{"compound": "β-Si3N4(0001) with 6.0 OH/nm² and 6.0 NH/nm²", "system": "reaction [C4H12NSi]* + Ru(tmm)(CO)3 → [C4H12NSi]Ru(tmm)(CO)2* + CO (Ru(tmm)(CO)3 = tricarbonyl(trimethylenemethane)ruthenium) at a full inhibitor layer of bis(dimethylamino)dimethylsilane (bound by SiMe2(NMe2)2 + H* → SiC4H12N* + C2H7N; 2.0 per nm²), less one molecule per cell,, 1.50 nm² surface unit cell, gas-phase pressure of 10 Pa", "method": "transition-state theory on r2SCAN+rVV10", "remark": "not checked against measurements; an unconfirmed saddle; the slab has a lower form; with estimated vibrations", "log10(r_net / s⁻¹) per site at 150 °C, competing reactions neglected": -22.0, "log10(r_net / s⁻¹) per site at 250 °C, competing reactions neglected": -18.1, "log10(r_net / s⁻¹) per site at 350 °C, competing reactions neglected": -15.4}
{"compound": "bare (110) face of tungsten", "system": "reaction HfCp2Me2 → Hf(C5H5)2Me* + Me* (HfCp2Me2 = bis(cyclopentadienyl)dimethylhafnium) at a full inhibitor layer of 3-hexyne (bound by hexyne → C6H9* + ½ H2; 3.4 per nm²), less one molecule per cell,, 1.48 nm² surface unit cell, gas-phase pressure of 10 Pa", "method": "transition-state theory on rev-vdW-DF2//r2SCAN+rVV10", "remark": "not checked against measurements; from a constrained structure, not a true saddle; other bonds change too; the product can fall back, so it assumes a further step that takes 1 s; with estimated vibrations", "log10(r_net / s⁻¹) per site at 150 °C, competing reactions neglected": -27.3, "log10(r_net / s⁻¹) per site at 250 °C, competing reactions neglected": -23.2, "log10(r_net / s⁻¹) per site at 350 °C, competing reactions neglected": -21.9}
{"compound": "methylated amorphous SiO2 (a model of SiOCH), with 2.8 Si-CH3 and 1.4 OH per nm², carrying the product of O-H* + Ru(tmm)(CO)3 → O-Ru(CO)3(tmm·H)*", "system": "reaction Ru(CO)3(tmm·H)* + H2 → Ru(CO)2(tmm·H)(H2)* + CO, 1.45 nm² surface unit cell, gas-phase pressure of 10 Pa", "method": "transition-state theory on r2SCAN+rVV10", "remark": "not checked against measurements; a lower path may exist; one patch of a glass that a learned potential made; the precursor's own reaction is doubtful; the slab may have a lower form; with estimated vibrations", "log10(r_net / s⁻¹) per site at 150 °C, competing reactions neglected": -16.7, "log10(r_net / s⁻¹) per site at 250 °C, competing reactions neglected": -13.0, "log10(r_net / s⁻¹) per site at 350 °C, competing reactions neglected": -10.4, "log10(r_net / s⁻¹) per site at 450 °C, competing reactions neglected": -8.6}
{"compound": "amorphous HfO2 film surface with an areal OH density of 6.7/nm²", "system": "reaction O-[C3H9Si]* + HfCl4 → O-HfCl3* + [C3H9Si]Cl at a full inhibitor layer of (dimethylamino)trimethylsilane (bound by SiMe3(NMe2) + H* → SiC3H9* + C2H7N; 2.5 per nm²), 1.19 nm² surface unit cell, gas-phase pressure of 10 Pa", "method": "transition-state theory on ωB97M-V//r2SCAN+rVV10", "remark": "not checked against measurements; one patch of a glass that a learned potential made; with estimated vibrations", "log10(r_net / s⁻¹) per site at 150 °C, competing reactions neglected": -0.9, "log10(r_net / s⁻¹) per site at 250 °C, competing reactions neglected": 1.7, "log10(r_net / s⁻¹) per site at 350 °C, competing reactions neglected": 1.6}
{"compound": "bare (0001) face of ruthenium", "system": "reaction CHO2* → H* + CO2 at a full inhibitor layer of HCOOH (bound by HCOOH → CHO2* + ½ H2; 7.6 per nm²), supercell area of 1.57 nm²", "method": "transition-state theory on optB88-vdW//r2SCAN+rVV10", "remark": "r2SCAN+rVV10 missed its lab check on layers' densities and losses; a higher saddle may lie on the way", "log10(r_net / s⁻¹) per site at 150 °C, competing reactions neglected": 1.8, "log10(r_net / s⁻¹) per site at 250 °C, competing reactions neglected": 3.9, "log10(r_net / s⁻¹) per site at 350 °C, competing reactions neglected": 5.4, "log10(r_net / s⁻¹) per site at 450 °C, competing reactions neglected": 6.5}
{"compound": "pristine (100) surface of TiN", "system": "reaction [C2H5O]* + Ru(PhEt)(Et-chd) → [C2H5O]Ru(PhEt)* + Et-chd (Ru(PhEt)(Et-chd) = (1-ethyl-1,4-cyclohexadiene)(ethylbenzene)ruthenium) at a full inhibitor layer of ethanol (bound by EtOH → C2H5O* + ½ H2; 6.7 per nm²), 1.78 nm² surface unit cell, gas-phase pressure of 10 Pa", "method": "transition-state theory on rev-vdW-DF2//r2SCAN+rVV10", "remark": "not checked against measurements; from a constrained structure, not a true saddle; its electronic state is in doubt; the final products' energy is unknown; with estimated vibrations", "log10(r_net / s⁻¹) per site at 150 °C, competing reactions neglected": -68.6, "log10(r_net / s⁻¹) per site at 250 °C, competing reactions neglected": -55.8, "log10(r_net / s⁻¹) per site at 350 °C, competing reactions neglected": -47.0}
{"compound": "amorphous Al2O3 film surface with an areal OH density of 7.2/nm²", "system": "reaction Ru(C6H6)(chd) → Ru(C6H6)* + chd (with further changes of bonds; Ru(C6H6)(chd) = (benzene)(1,3-cyclohexadiene)ruthenium), 1.11 nm² surface unit cell, gas-phase pressure of 10 Pa", "method": "transition-state theory on HSE06-D3(BJ)//r2SCAN+rVV10", "remark": "r2SCAN+rVV10 missed its lab check on sticking probabilities; a lower path may exist; crowded by its periodic images; includes a surface proton's move; one patch of a glass that a learned potential made; other bonds change too; the slab has a lower form; with estimated vibrations", "log10(r_net / s⁻¹) per site at 150 °C, competing reactions neglected": -18.4, "log10(r_net / s⁻¹) per site at 250 °C, competing reactions neglected": -15.3, "log10(r_net / s⁻¹) per site at 350 °C, competing reactions neglected": -13.3, "log10(r_net / s⁻¹) per site at 450 °C, competing reactions neglected": -11.7}
{"compound": "amorphous Ta2O5 film surface with an areal OH density of 4.7/nm²", "system": "reaction MoF6 → MoF5* + F* (with one of the surface's O pulled off it and onto the Mo in the product's settled form), 1.27 nm² surface unit cell, gas-phase pressure of 10 Pa", "method": "transition-state theory on rev-vdW-DF2//r2SCAN+rVV10", "remark": "this method missed its lab check on sticking probabilities; includes a surface proton's move; one patch of a glass that a learned potential made; the product can fall back, so it assumes a further step that takes 1 s; the slab has a lower form; with estimated vibrations", "log10(r_net / s⁻¹) per site at 150 °C, competing reactions neglected": 2.7, "log10(r_net / s⁻¹) per site at 250 °C, competing reactions neglected": 0.4, "log10(r_net / s⁻¹) per site at 350 °C, competing reactions neglected": -1.9, "log10(r_net / s⁻¹) per site at 450 °C, competing reactions neglected": -3.5}
{"compound": "bare (110) face of molybdenum", "system": "reaction MoO2Cl2 → MoO2Cl* + Cl* at a full inhibitor layer of ethanol (bound by EtOH → C2H5O* + ½ H2; 5.9 per nm²), 1.54 nm² surface unit cell, gas-phase pressure of 10 Pa", "method": "transition-state theory on rev-vdW-DF2//r2SCAN+rVV10", "remark": "not checked against measurements; from a constrained structure, not a true saddle; the adsorbed precursor is ionized, so this holds only at about one per cell; the inhibitors move aside, over an unknown barrier; the top may be a constrained point on the way into the layer; with estimated vibrations", "log10(r_net / s⁻¹) per site at 250 °C, competing reactions neglected": 3.4, "log10(r_net / s⁻¹) per site at 400 °C, competing reactions neglected": 2.5, "log10(r_net / s⁻¹) per site at 550 °C, competing reactions neglected": 1.1}
{"compound": "bare (111) face of copper", "system": "reaction [C5H7N2]* + Ru(tmm)(CO)3 → [C5H7N2]Ru(tmm)(CO)2* + CO (Ru(tmm)(CO)3 = tricarbonyl(trimethylenemethane)ruthenium) at a full inhibitor layer of 1,3-dimethylimidazol-2-ylidene (bound by IMe → C5H7N2* + ½ H2; 3.4 per nm²), less one molecule per cell,, 1.48 nm² surface unit cell, gas-phase pressure of 10 Pa", "method": "transition-state theory on optB88-vdW//r2SCAN+rVV10", "remark": "not checked against measurements; from a constrained structure, not a true saddle; the final products' energy is unknown; with estimated vibrations", "log10(r_net / s⁻¹) per site at 150 °C, competing reactions neglected": -32.2, "log10(r_net / s⁻¹) per site at 250 °C, competing reactions neglected": -26.2, "log10(r_net / s⁻¹) per site at 350 °C, competing reactions neglected": -22.1}